Calculated properties

clean MgO(100), C atom (bonded to H and 2 O, and to O of the surface) of intact adsorbed HCOOH, at a coverage of 0.71/nm²
functional: r²SCAN+rVV10
remark: at best metastable, as a reacted form is lower
bond distance R(C–H): 1.11 Å
shortest C–O bond: 1.28 Å
longest C–O bond: 1.50 Å
r(C_ads–O_surf): 1.49 Å
vertical distance above the highest heavy atom of the adsorbate-free surface: 1.7 Å

cyclo[C(O)CH2CHCHCHCHCHCH]* → cyclo[C(O)CHCHCHCHCHCHCH]* + H* on Cu(111)
functional: RPBE//rev-vdW-DF2
remark: the reactant is unbound in this method, so this means little
transition-state energy relative to the adsorbed reactant: 1.04 eV

Zn-doped rutile TiO2 with 1 Zn replacing Ti and 2 interstitial H per 8 formula units, stress-free Cm structure, most stable atomic arrangement found
functional: DFT-PBEsol
remark: not checked against measurements
lowest zone-centre optical mode frequency (26-atom cell, LO–TO splitting neglected): 71 1/cm
Gamma-point frequency of the top optical branch (26-atom cell, nonanalytic term omitted): 3201 1/cm

HfO2/SiO2 on Si(001) (model 2), Si dangling bond (backed by two Si and one O) (charge 0; spin moment 1 μB; 0.6 Å into the Si from the Si/SiO2 interface at the channel's lower face; nearest its centre are Si at 0.0 Å, O at 1.6 Å and Si at 2.3 Å) in a stack
functional: PBEsol on HSE06 geometries
remark: atoms' shifts narrowly missed their lab check; one small model of the interface
mean initial-state Si 2p core-level shift (CLS) in binding energy due to the defect for 2 atoms at 4.2 Å from its centre: 0.01 eV

gaseous SeBr⁺, triplet, cation of: selenium monobromide
functional: PBE0-D3(BJ)//ωB97X-D3(BJ)
remark: the singlet is spin-contaminated, so the true gap is probably about twice this
singlet–triplet electronic energy gap (ES − ET): 0.30 eV

AbA-BcB-stacked bilayer of Janus MoSSe (Se-Mo-S, bottom to top) on MoSe2, site order bottom to top, uppercase = anion, coherently strained layers
functional: rev-vdW-DF2
remark: not checked against measurements; sensitive to the choice of valence shells
interlayer spacing d (between the facing atomic planes): 3.187 Å

Al4Ca intermetallic in I4/mmm, no. 139, vacancies created by randomly removing Ca atoms, concentration 30% on the calcium sublattice, 6.0 per 100 sites overall
functional: DFT-PBEsol
remark: a cell changed shape, which a film might not allow
typical nearest-neighbour Ca–Ca separation: 4.17 Å
typical distance d(Ca–Al) to the closest Al atom: 3.22 Å
typical nearest-neighbour Al–Al separation: 2.58 Å

InGaZnO4 (amorphous), O atom (bonded to 1 In, 1 Ga and 1 Zn; 2.80 Å from the defect) at an O vacancy (charge +2; the missing O was bonded to 1 In and 3 Zn; nearest metals Zn at 2.2 Å, In at 2.2 Å, Zn at 2.4 Å, Zn at 2.5 Å and Zn at 3.3 Å)
functional: HSE06 on r²SCAN geometries
remark: such values missed their lab check; a learned potential made the glass
¹⁷O C_Q: 6.15 MHz